At the r2SCAN on r2SCAN+rVV10 geometries level, the reaction Ca-O + H2 → Ca-H + H-O of one molecule with one Ca-O bond in amorphous CaMgSi2O6 (at one 2.24 Å bond picked for a low transition state, with the attacked Ca bonded to 5 O, and the leaving O to 1 Si, 1 Mg and 1 Ca at angles of 99° and 107° to the bond) (remark: barely checked against measurements; a learned potential made the glass; other bonds change too; probably about 0.2 eV too low, to judge by coupled cluster on molecules; the search is unsure in glasses with a metal; the attacked bond doesn't fully break) shows a ΔE‡ (relative to the separated gas molecule and glass) of 1.26 eV and a transition-state energy above the molecule's lowest state beside the bond of 1.13 eV.

At the HSE06-D3(BJ)//r2SCAN+rVV10 with a ωB97M-V cluster correction level, the etch step (*Si)SiH2Cl + HF(g) + H2O(g) → *SiH + H2O(g) + SiH2ClF(g) (HF breaking the last Si-Si back bond, with H2O as the proton's relay) on Si(111), with one H on each top Si atom (1.15 nm² cell) (remark: r2SCAN+rVV10 missed its lab check on barriers) shows a barrier height relative to the separated reactants of 0.51 eV.